Calculated properties

the (010) AlBN2 surface (Pc) (slab thickness = 16.9 Å) was studied in HISS, where its IP equals 6.08 eV.

A substitutional Li impurity at the Ni site (LiNi) in Zr4FeNi (I422) (1 in every 4 substituted) was studied in r2SCAN+rVV10, where its energy of substitution equals 2.24 eV.

Ba2SiSe2S3 (Cm) was studied in MVS (remark: doubtful), where its m_e* equals 0.61 m_0.

Pt5PdTe6S6 (Cm) was studied in r2SCAN+D3(BJ), where its cell volume per atom equals 21.9 A^3/atom.

Within HSE06, the (10-10) Li4BaBi2 surface (R-3m) (slab thickness = 5.6 Å) (remark: doubtful: the cells may differ in a second way, such as a distortion that only some of them made, so their differences needn't come from the stated change) is found to have a calculated E_gap of 0.93 eV.

CaNbIr2Al (I-4m2) was studied in r2SCAN, where its mean density of states in a window of roughly ±0.2 eV centred on E_F equals 0.767 states/eV per atom.

Within rev-vdW-DF2, the (100) SrCaZnP2 surface (Cmc21) (slab thickness = 8.2 Å) is found to have an IP of 3.91 eV.

Co substituting for Mg (4-fold site) in Mg9Si5 (P63/m) (1 in 18) was studied in TM (remark: doubtful: it includes the strain energy of another functional's geometry), where its energy of substitution equals 0.76 eV.

Within LDA, a substitutional Ti impurity at the W site (TiW) in hexagonal tungsten carbide (1 in every 18 substituted) (remark: doubtful: it includes the strain energy of another functional's geometry) is found to have an energy of substitution of 0.25 eV.

The (110) surface plane of AgBO2 (silver metaborate) (I-42d) (slab thickness = 14.8 Å) was studied in PBEsol, where its surface formation energy equals 0.43 J/m².

Within SOGGA, a neutral Hg antisite on the Cd site (HgCd) (site 1 of 2) in Cd4HgTe5 (I-4m2) (30-atom host supercell, chemical potentials taken from the elemental phases) (remark: doubtful: it includes the strain energy of another functional's geometry) is found to have an E_f of 0.43 eV.

Within PBEsol, the (001) VMo2 surface (C2/m) (slab thickness = 13.1 Å) is found to have a mean density of states in a window of roughly ±0.2 eV centred on E_F of 0.699 states/eV per atom.

Cu substituting for Hg in HgSe (P42/mnm) (1 in 16) was studied in HSE06 (remark: doubtful: it includes the strain energy of another functional's geometry), where its energy of substitution equals 0.84 eV.

Within HSEsol, the (110) Ni5Ge surface (Cmme) (slab thickness = 8.1 Å) is found to have a mean density of states in a window of roughly ±0.2 eV centred on E_F of 0.265 states/eV per atom, a degree of spin polarisation around E_F of 1.09 % and a highest spin magnetic moment among all atomic sites of 0.964 Bohr magnetons.

P substituting for O (4-fold site) in M-type LuTaO4 (C2/c) (3.12% P) was studied in r2SCAN, where its a equals 6.942 Å, its lattice parameter b equals 10.93 Å, its length of lattice vector c equals 5.046 Å, its average distance from the impurity site to its closest neighbour equals 2.348 Å and its lattice volume change on a per-atom basis equals 2.805 %.

CoNiSnSb (Pmma) was studied in AM05, where its mean density of states in a window of roughly ±0.4 eV centred on E_F equals 0.694 states/eV per atom.

Au2Cu3InSn6 (P-3m1) was studied in PET-OMat-S (machine-learned potential), where its formation energy equals -0.07 eV atom⁻¹.

A neutral Al antisite on the Ru site (AlRu) in LaRuPd2Al4 (R-3m) (32-atom host supercell, chemical potentials taken from the elemental phases) was studied in MACE-MPA-0 (machine-learned potential), where its E_f equals 1.37 eV.

Within PBEsol, Sc4GaC2Sb (P-6m2) is found to have a mean density of states in a window of roughly ±0.4 eV centred on E_F of 0.440 states/eV per atom.

Within r2SCAN, the (10-10) Sr2Mg6Zn3 surface (P-62m) (slab thickness = 7.4 Å) is found to have a calculated E_gap of 0.00 eV.

Within HISS, a substitutional B impurity at the C site (BC) (next to 3 Nb and 2 Ta) in TaNbC2 (P-6m2) (1 in every 16 substituted) (remark: doubtful) is found to have a mean density of states in a window of roughly ±0.4 eV centred on E_F of 0.295 states/eV per atom.

Hf2NiAl3 (P63/mmc) was studied in PBEsol, where its mean density of states in a window of roughly ±0.4 eV centred on E_F equals 0.830 states/eV per atom.

BaNi3Ga2 (P-1) was studied in rev-vdW-DF2, where its mean density of states in a window of roughly ±0.4 eV centred on E_F equals 0.693 states/eV per atom.

MnNi4Si2Ge4 (I-42m) was studied in MACE-MPA-0 (machine-learned potential), where its single-crystal elastic constant C44 equals 47.84 GPa, its maximum phonon frequency at Γ (simulation cell) equals 403.0 cm⁻¹, its MnNi4Ge6–MnNi4Si6 mixing energy (I-42m endmembers as reference) equals -6.766 meV atom⁻¹, its Poisson's ratio from the Hill-averaged bulk and shear moduli equals 0.337, its longitudinal sound speed in the polycrystalline material equals 5.387 km/s and its speed of sound (shear waves, polycrystal) equals 2.670 km/s.